First-principles data

With HISS, we obtain for an orthorhombic Mg₂La₃Pt₂AuIn(010) slab (Amm2) (13.2 Å thick) a theoretical band gap of 0.00 eV.
Calculations on tetragonal Co₃Ga₂ (P4/mmm) with HSE03 (remark: doubtful: the cells may be in different spin or electronic states, so their differences needn't come from the stated change) yield a net spin moment of 0.75 μB per atom.
With DFT-r2SCAN, we obtain for Zn substituting for Li in rhombohedral LiLuC₂O₆ (R3̄) (sublattice concentration 1/4) a substitution energy of 4.87 eV.
With DFT-PBEsol, we obtain for Cd substituting for Al in rhombohedral CrAlF₆ (R3̄) (sublattice concentration 1/4) a theoretical widest band gap in the vicinity of the Fermi level of 1.603 eV and a theoretical highest occupied to lowest unoccupied eigenvalue gap of 0.000 eV.